Computed values

| formula | space group | theory | theoretical energy gap [eV] | measured |
|---|---|---|---|---|
| rhombohedral LiInTe2 | R-3m, no. 166 | HSE06 hybrid DFT | 0.22 | LiInTe2 (tetragonal, I-42d): band gap 1.5 eV (direct) |